First-principles data

Y3PdNiCuAl3 (space group P-6, No. 174) | GGA-PBEsol | bulk modulus B0 97 GPa
LaBiO2S (space group P21/m) | MACE-MPA-0 (machine-learned potential) | bulk modulus B0 56 GPa
NaScS2 (space group P-3m1, No. 164) | PET-OMat-S (machine-learned potential) | bulk modulus B0 51 GPa
AgCuHgSnTe4 (space group I-4, No. 82) | LDA | bulk modulus B0 52 GPa
Bi2In2S5O (space group P1) | GGA-PBEsol | bulk modulus B0 60 GPa
Ca4Po3Te (space group Pm-3m, No. 221) | GGA-PBEsol | bulk modulus B0 37 GPa
Ti6SeO5 (space group P-62m, No. 189) | GGA-PBEsol | bulk modulus B0 217 GPa
Y2TaNbO8 (space group C2, No. 5) | GGA-PBEsol | bulk modulus B0 160 GPa
In2STe2 (space group Imm2, No. 44) | GGA-PBEsol | bulk modulus B0 22 GPa
Al2NP (space group P3m1, No. 156) | MACE-MPA-0 (machine-learned potential) | bulk modulus B0 116 GPa
TaTiMn (space group Imma, No. 74) | GGA-PBEsol (remark: doubtful: it relaxed to a cell whose proportions differ from the given one's by over 8%) | bulk modulus B0 208 GPa
Cs2Ge2O3 (space group R-3m) | LDA | bulk modulus B0 34 GPa
Ba2HfPdO6 (space group Fm-3m, No. 225) | GGA-PBEsol | bulk modulus B0 171 GPa
Hf2ZrC2N (space group I4mm, No. 107) | GGA-PBEsol | bulk modulus B0 257 GPa
PbSiS2Se2 (space group C2, No. 5) | LDA (remark: doubtful: it relaxed to a cell whose proportions differ from the given one's by over 8%) | bulk modulus B0 23 GPa
Cs2CaMgAs2 (space group P-4m2, No. 115) | HSE | bulk modulus B0 21 GPa
Ba3GaO4F (space group I4/mcm, No. 140) | GGA-PBEsol | bulk modulus B0 84 GPa
CsLaSe2O8 (space group P-3m1, No. 164) | BEEF-vdW | bulk modulus B0 20 GPa
SrCd2Br5Cl (space group Cm, No. 8) | GGA-PBEsol | bulk modulus B0 9 GPa
ReIr5 (space group Cmmm) | HSEsol | bulk modulus B0 421 GPa
Ti3Ir2ZnGaAl2 (space group Amm2, No. 38) | SevenNet-l3i5 (machine-learned potential) | bulk modulus B0 142 GPa
NaZr2AsTe2 (space group R-3m, No. 166) | MACE-MPA-0 (machine-learned potential) | bulk modulus B0 46 GPa
Eu2Mg4AgAu (space group Amm2, No. 38) | r²SCAN | bulk modulus B0 41 GPa
Ti2AlSi (space group P4/mmm, No. 123) | HSE12 | bulk modulus B0 143 GPa